| formula | system | theory | remark | binding energy (positive if bound) relative to interstitial H 4.5 Å into the amorphous Al2O3, Fermi level at mid-gap of amorphous InGaZn4O7 [eV] |
|---|---|---|---|---|
| O vacancy with added H near the amorphous Al2O3/amorphous InGaZn4O7 interface | 0.4 Å into the a-Al2O3 from interface 2 | r2SCAN meta-GGA | one site in one model; a nearby site is lower; a lower state of another sort isn't counted; includes a wider rearrangement of the stack; an unsure charge correction; a lower structure may be missing; the passivant doesn't stay bonded at the defect; binding against interstitial H probably comes from the glass's unlike sites, not an attraction; not checked against measurements | 0.14 |